Computed values

Cs3TaO4 [I-42m], (100) surface, 12.2 Å film
functional: DFT-r2SCAN
ionization potential (IP): 4.59 eV